Compound	Space group	System	Theory	Remark	Formation enthalpy [eV]
NbWS₄	R3m	neutral antisite tungsten on the niobium sublattice (site 2 of 2), 36-atom supercell, referenced to the pure elements	SevenNet-0 (machine-learned potential)	doubtful: it includes the strain energy of another functional's geometry	0.29